Simulation summary

| crystal | space group | method | energy of formation [eV/atom] |
|---|---|---|---|
| FeNi2Al4 | R-3m, No. 166 | DFT (r2SCAN) | -0.51 |
| Ag2AtF·H2O | P21, No. 4 | r2SCAN+rVV10 | -0.86 |